First-principles data

amorphous Ga2O3, Ga atom (bonded to 5 O at 1.81 to 2.14 Å), defect-free, quenched sample 8 by HSE06 on r2SCAN geometries (remark: such values missed their lab check; a learned potential made the glass) → C_Q(⁷¹Ga) 22.5 MHz
alpha-Al2O3 (space group R-3c), La on Al's site next to Zr on Al's site, in its lowest form at each charge by DD-r2SCAN (remark: not checked against measurements) → lowest principal elastic dipole moment at charge +1 and E_F = E_v (positive sign: defect expands the lattice) 40.8 eV, intermediate principal double-force moment of the defect (elastic dipole, positive = expansive), charge +1, Fermi level at the top of the valence band 54.6 eV, maximum principal elastic dipole, charge +1, E_F − E_VBM = 0 (positive for expansion) 54.6 eV
wurtzite AlN (space group P6₃mc, hexagonal), point defect Cd_Al, charge 0, spin 1/2, about C3v symmetry, nucleus: Al with 4 N at 1.87 to 1.90 Å, 1.9 Å from the atom with the most spin, mean of 3 alike by PBEsol on HSE06 geometries (remark: the isotropic part lacks core polarization) → ²⁷Al isotropic hyperfine coupling constant -14.5 MHz, ²⁷Al dipolar hyperfine coupling b (A_∥ = a_iso + 2b) 0.44 MHz
amorphous oxide of In and Ga in the atomic ratio 3:1, O atom (bonded to 1 In and 2 Ga; 2.64 Å from the defect) at an O vacancy (charge +2; the missing O was bonded to 3 In and 1 Ga; nearest metals In at 2.0 Å, In at 2.0 Å, Ga at 2.2 Å, In at 2.6 Å and Ga at 3.7 Å) by r2SCAN meta-GGA (remark: not checked against measurements; a learned potential made the glass; without the cell's charged background, about 0.2 eV higher per unit of positive charge; with the core hole its sign may differ) → initial-state O 1s binding energy relative to the average for oxygen in the defect-free film -0.22 eV, O 1s binding energy shift without final-state effects, relative to the same atom in the absence of the defect 0.34 eV
diamond-cubic Ge (space group Fd-3m), Li on Ge's site, in the growth that favours it most, with chemical potentials relative to the elements of -0.6 eV for Li and 0 eV for Ge by r2SCAN with HSE06 band edges + a hydrogenic model with r2SCAN's band mass (remark: an unsure finite-size correction; not checked against measurements) → E_f(q = 0, E_F = E_VBM) 2.78 eV
(111)-oriented bixbyite Y₂O₃ with a bare surface, C atom (in C5HF6O2; bonded to 3 F and C; one of 2 alike) of reacted hexafluoroacetylacetone (enol) (split into C5HF6O2 (on Y) and H (on O)), adsorption density 0.52 nm⁻² by r2SCAN ΔSCF on r2SCAN+rVV10 geometries (remark: its lab check passed, but had no case like this; other products may be lower; less sure, as electrons probably drifted into a level that the hole pulls down) → binding energy E_b of the carbon 1s level with respect to the vacuum level of the surface without adsorbates (calibrated to one measured line) 297.97 eV
bilayer of WSiGeN4 (N-Si-N-W-N-Ge-N from the bottom) on WSi2N4 in AbBcBbA AcCbCcA stacking, stacking written from the bottom layer up, anion sites capitalized, lattice mismatch fully accommodated by strain by HSE06-D3(BJ) on r2SCAN+rVV10 geometries (remark: not checked against measurements) → electrostatic potential difference (vacuum above minus vacuum below) -559.3 mV
layer of adsorbed CN on the Al/Cu-terminated (001) facet of η2-CuAl (lattice axes ordered b < c < a), surface cell area 1.23 nm² by RPBE//rev-vdW-DF2 (remark: not checked against measurements; the surface itself rearranges; may be far too high, as forms that rebuild the surface were set aside) → average formation energy ΔE_form per adsorbed species at 9.7 adsorbates/nm², with gaseous CH₄, NH₃ and H₂ as references 3.16 eV